Computed values

Y$_2$O$_3$ in non-crystalline form, reaction Y-O + NH3 → Y-NH2 + H-O of one molecule with one Y-O bond, site-averaged over 3 representative bonds by PBE0-D3(BJ) on r2SCAN+rVV10 geometries (remark: barely checked against measurements; a learned potential made the glass; probably about 0.2 eV too low, to judge by coupled cluster on molecules; the search is unsure in glasses with a metal; many such bonds gave no path; at some sites the attacked bond doesn't fully break; at some sites it includes a lasting rearrangement of the glass) → saddle-point energy (isolated molecule + pristine glass taken as zero) 1.54 eV
organosilicate glass (SiCOH) with one methyl group to each Si (modelled as Si22C22O33H66), reaction Si-O + CH3OH → Si-OCH3 + H-O of one molecule with one Si-O bond, mean over 3 typical bonds by PBE0-D3(BJ) on r2SCAN+rVV10 geometries (remark: barely checked against measurements; the glass is a bond-switching model; probably about 0.2 eV too low, to judge by coupled cluster on molecules) → saddle-point energy (isolated molecule + pristine glass taken as zero) 1.57 eV, energy barrier relative to the most stable pre-reaction complex at the bond 1.96 eV